Simulation summary

Formula & Symmetry & Theory & ⟨ε$_{2}$^inter⟩ (800–2500 nm) \\
\hline
Ga$_{5}$NiRh$_{4}$ & P4/mmm & r2SCAN meta-GGA & 28 \\
B$_{20}$Mo$_{11}$Nb$_{4}$ & Immm & r2SCAN meta-GGA & 59 \\
NiAs-type TeZr & - & r2SCAN meta-GGA & 36 \\
La5PdTe4 & I4/mmm & r2SCAN+rVV10 & 17 \\
In$_{3}$IrPt$_{2}$Y$_{3}$ & P$\bar{6}$2m & r2SCAN meta-GGA & 30 \\
La$_{3}$Ru$_{2}$Zn & P4/mmm & r2SCAN meta-GGA & 33 \\
Pt$_{12}$SnY$_{3}$ & P4/mmm & r2SCAN meta-GGA & 31 \\
InRu$_{5}$Ti$_{4}$ & P4/mmm & r2SCAN meta-GGA & 13 \\
SrIr2GaSi & P4/nmm & r2SCAN meta-GGA & 33 \\
LaPt & Pnma & r2SCAN meta-GGA & 32 \\
AgSe$_{2}$Te & Pmn2$_{1}$ & r2SCAN+rVV10 & 6.1 \\
HgReTi$_{2}$ & P4/mmm & r2SCAN meta-GGA & 22 \\